Calculated properties

When Cu2HgSnS4 (Pmn21) is calculated with SevenNet-0 (machine-learned potential), the energy per atom referenced to the I-42m structure is -0.44 meV/atom.